| Compound | Space group | Theory | Result |
|---|---|---|---|
| ordered Mg0.4Cd0.6S0.2Te0.8 | Imm2, #44 | HSE06 | calculated lowest direct bandgap 1.818 eV |
| BaSrAg2Au2Sn2Se8 | P2 | HSE06 | mass density 6.096 g cm⁻³; mean nearest-neighbor separation 2.596 Å; lattice parameter a 7.013 Å; b-axis lattice constant 8.251 Å; lattice parameter c 8.038 Å; lattice angle β of the conventional cell 93.69 degrees |